Simulation summary

| Formula | Space group | Theory | Imaginary part of the interband dielectric function at 0.5 eV | Imaginary part of the interband dielectric function at 0.75 eV | Imaginary part of the interband dielectric function at 1 eV | Imaginary part of the interband dielectric function at 1.25 eV | Imaginary part of the interband dielectric function at 1.5 eV | Imaginary part of the interband dielectric function at 2 eV |
|---|---|---|---|---|---|---|---|---|
| YbAlB4 | Cmmm | r2SCAN | 50 | 31 | 41 | 26 | 14 | 11 |